Simulation summary

When Ca<sub>8</sub>Ge<sub>7</sub>O<sub>24</sub>Ti (space group P-1, no. 2) (no spin) is calculated with r2SCANh, the ΔH<sub>f</sub> is -2.61 eV per atom.
We ran G0W0@r2SCAN on Ag2CdSiTe2S2 (space group C2) and found that its calculated G0W0 band gap is 1.75 eV.
When Co<sub>4</sub>Fe<sub>5</sub> (space group I4/mmm, no. 139) is calculated with DFT (r2SCAN) (remark: 54% if the elements aren't told apart), the dominant facet family's share of the equilibrium crystal shape (ECS) area is 33 %.
We ran DFT (r2SCAN) on Al<sub>8</sub>Cu<sub>4</sub>Dy (space group I4/mmm, no. 139) and found that its ρ is 5.41 g cm⁻³, its energy above the convex hull of competing phases is -8 meV atom⁻¹ and its total DOS at the Fermi energy is 0.25 per eV per atom.
When Ca<sub>15</sub>Cu<sub>16</sub>FeO<sub>32</sub> (space group I4/mmm, no. 139) is calculated with r2SCAN+U (remark: the magnetic order is undecided), the largest atomic magnetic moment is 3.65 μ_B and the magnetization is 0.06 T.
We ran r2SCANh on In<sub>16</sub>O<sub>40</sub>SnSr<sub>15</sub> (space group P1, no. 1) and found that its calculated VBM–CBM gap is 2.13 eV.
We ran the study of a defect in HSE06 (with r2SCAN's lattice and size correction) on a tellurium substitutional on hafnium (Te<sub>Hf</sub>) in cotunnite HfO<sub>2</sub> and found that its depth of the defect donor level from the conduction band edge (HSE06 hybrid functional) is 3.56 eV and its min(E<sub>T</sub> − E<sub>V</sub>, E<sub>C</sub> − E<sub>T</sub>) for the deepest defect level in HSE06 is 1.44 eV.
When MnMo<sub>8</sub>O<sub>32</sub>Zr<sub>7</sub> (space group P1, no. 1) is calculated with r2SCAN+U, the largest atomic magnetic moment is 3.65 μ_B, the magnetization is 0.43 T and the energy by which FM order is favored over the best competing order is 3 meV per magnetic atom.